Calculated properties

SCAN run on MgRuO4 (I41/amd) finished: total magnetic moment per atom = 0.00 μB/atom
DFT (r2SCAN) run on Ba4CuO5 (I4/m), with the lattice vectors of Ca4CuO5 finished: total magnetic moment per atom = 0.10 μB/atom
DFT (r2SCAN) run on Rh3Co4Ni (Pm), +6.75% shear strain between [100] and [010] finished: total magnetic moment per atom = 1.37 μB/atom
optB88-vdW run on HfFeSb (P63mc) finished: total magnetic moment per atom = 0.31 μB/atom